Simulation summary

Formula & System & Theory & ⟨Pr–C⟩ [Å] & Shortest C···H contact between neighbouring molecules [Å] & Minimum intermolecular H–H distance [Å] & Minimum intermolecular C–C distance [Å] \\
\hline
solid Pr(C5HMe4)3 (C5HMe4 has SMILES Cc1c(C)c(C)[cH-]c1C) & molecular solid crystallizing in R-3, primitive cell containing 2 formula units & rev-vdW-DF2 & 2.816 & 2.68 & 2.21 & 3.58 \\